Computed values

crystal, system, theory, remark, result
glassy InGaZnO4, "Ga atom (neighbours O at 1.82, 1.83, 1.85 and 1.91 Å; nearest metal In at 2.92 Å; 2.92 Å from the defect) at interstitial H (charge 0; as H on metal; nearest metals Zn at 1.7 Å, Zn at 2.7 Å, Zn at 2.8 Å, Ga at 2.9 Å and Zn at 3.0 Å)", r²SCAN, a learned potential made the glass; this method's Ga and In couplings were 30 to 70% too small in two measured radicals; the isotropic part lacks core polarization; this form is never the stable one in HSE06, "⁶⁹Ga isotropic hyperfine coupling constant -16.4 MHz; principal hyperfine parameter Aii(⁶⁹Ga), smallest by absolute value -15.6 MHz; principal ⁶⁹Ga hyperfine coupling constant of intermediate magnitude -16.6 MHz; ⁶⁹Ga hyperfine principal value (largest in magnitude) -17.0 MHz"
OH-terminated amorphous SiO2 (4.1 OH nm⁻²), "band of the O-H stretch of hydrogen-bonded OH bonded to Si (the lower in wavenumber of 2 such; one mode per cell) at the reacting site after the step O-SiHCl2* + H2O → O-SiHCl(OH)* + HCl (earlier: SiHCl3 binds at O-H and loses Cl as HCl), 1.5 nm² cell", r²SCAN+rVV10, "not checked against measurements; one small patch, and a learned potential made the glass; the product may have lower forms", IIR per cell (E ⊥ surface) 5.5 km/mol